Simulation summary

Calculations on HfGeS3 in Pnma (calculated at 300 K) with r²SCAN+rVV10 yield a frequency below which heat is carried (50%) of 52 cm-1 and a frequency below which heat is carried (90%) of 114 cm-1.
With r2SCAN, we obtain for Sr3MgGeN4 in Pnna (calculated at 600 K) a frequency below which heat is carried (50%) of 53 cm-1 and a frequency below which heat is carried (90%) of 224 cm-1.
With r²SCAN+U, we obtain for FeIn(AsO4)2 in I-4m2 (calculated at 300 K) a frequency below which heat is carried (50%) of 81 cm-1 and a frequency below which heat is carried (90%) of 236 cm-1.
With r2SCAN, we obtain for Sr2Bi2O5 in Pnma (calculated at 600 K) a frequency below which heat is carried (50%) of 36 cm-1 and a frequency below which heat is carried (90%) of 118 cm-1.